Computed values

| Formula | Symmetry | Functional | Theoretical least direct gap [eV] | Density [g/cm³] | Energy above competing phases [meV/atom] |
|---|---|---|---|---|---|
| triclinic AgV2O6 (silver vanadium oxide) | P-1, no. 2 | r2SCANh | 1.57 | 4.87 | 34 |